Within r2SCAN fit to orders, Monte Carlo, lithium manganese silver arsenide (LiMn2AgAs2) (space group P4_222, no. 93) (transition: Néel) is found to have an antiferromagnetic ordering temperature T_N by total-energy mapping of 433 K. Ag(BF4)F (space group I-4, no. 82) was studied in r2SCAN, where its net magnetization equals 0.00 μ_B/atom.